Within r²SCAN+rVV10, a free-standing (0001) film of 6 cation layers cut from wurtzite (P63mc) ZnO (bare) (remark: not checked against measurements; the relaxation didn't fully converge; it may have no barrier to the lower form; only metastable) is found to have an out-of-plane distance between metal-ion layers 1 and 2, numbered from the positively poled face of 2.439 Å, an out-of-plane distance between metal-ion layers 2 and 3, numbered from the positively poled face of 2.508 Å, an out-of-plane distance between metal-ion layers 3 and 4, numbered from the positively poled face of 2.496 Å, an out-of-plane distance between metal-ion layers 4 and 5, numbered from the positively poled face of 2.507 Å and an out-of-plane distance between metal-ion layers 5 and 6, numbered from the positively poled face of 2.520 Å.
a free-standing (111) film of 6 cation layers cut from polar orthorhombic (Pca21) ZrO2 (polar axis c, with 1 × (OH⁻ added on the positive face and H⁺ added on the negative face) per 46 Å² cell) was studied in r²SCAN+rVV10 (remark: not checked against measurements), where its out-of-plane distance between metal-ion layers 1 and 2, numbered from the positively poled face equals 2.975 Å, its out-of-plane distance between metal-ion layers 2 and 3, numbered from the positively poled face equals 2.958 Å, its out-of-plane distance between metal-ion layers 3 and 4, numbered from the positively poled face equals 2.964 Å, its out-of-plane distance between metal-ion layers 4 and 5, numbered from the positively poled face equals 2.969 Å and its out-of-plane distance between metal-ion layers 5 and 6, numbered from the positively poled face equals 2.954 Å.
a free-standing (112) film of 7 cation layers cut from tetragonal (P42/nmc) Hf0.5Zr0.5O2 (indexed on a 3.6 × 3.6 × 5.2 Å cell, Hf and Zr in alternate planes, bare) was studied in r²SCAN+rVV10 (remark: not checked against measurements; it may have no barrier to the lower form; only metastable), where its interlayer spacing between cation layers 1 and 2 (numbered from the surface with the higher vacuum level) equals 1.483 Å, its interlayer spacing between cation layers 2 and 3 (numbered from the surface with the higher vacuum level) equals 2.069 Å, its interlayer spacing between cation layers 3 and 4 (numbered from the surface with the higher vacuum level) equals 1.815 Å, its interlayer spacing between cation layers 4 and 5 (numbered from the surface with the higher vacuum level) equals 1.732 Å, its interlayer spacing between cation layers 5 and 6 (numbered from the surface with the higher vacuum level) equals 2.089 Å and its interlayer spacing between cation layers 6 and 7 (numbered from the surface with the higher vacuum level) equals 1.470 Å.
a freestanding (10-10)-oriented α-Al2O3 (corundum structure, R-3c) film 12 cation layers thick (indexed on a 4.8 × 4.8 × 13.0 Å cell, with 2 × (O replaced by 2 Cl) on each face per 62 Å² cell) was studied in r²SCAN+rVV10 (remark: not checked against measurements), where its cation sublattice layer spacing L1–L2 (L1 at the surface, both faces averaged) equals 1.499 Å, its cation sublattice layer spacing L2–L3 (L1 at the surface, both faces averaged) equals 1.386 Å, its cation sublattice layer spacing L3–L4 (L1 at the surface, both faces averaged) equals 1.362 Å, its cation sublattice layer spacing L4–L5 (L1 at the surface, both faces averaged) equals 1.382 Å, its cation sublattice layer spacing L5–L6 (L1 at the surface, both faces averaged) equals 1.363 Å and its cation sublattice layer spacing L6–L7 (L1 at the surface, both faces averaged) equals 1.378 Å.